Computed values

[ωB97M-V/SMD//B3LYP-D4] splitting of Si(OH)F₂-OH at its Si-O bond by HF₂⁻ dissolved in water, 3 further explicit waters, etchant at 1 mol/L, associative path (remark: this method missed its lab check): ΔE‡_elec(gas) contribution to ΔG‡ (25 °C) = 21.4 kJ mol⁻¹, contribution of implicit solvation to the free energy of activation at 25 °C = 16.8 kJ mol⁻¹, zero-point correction to the Gibbs free energy barrier at 25 °C = -6.6 kJ mol⁻¹, finite-temperature enthalpy correction to the Gibbs free energy barrier (without ZPVE) at 25 °C = 2.9 kJ mol⁻¹, −TΔ‡S (25 °C) = -7.3 kJ mol⁻¹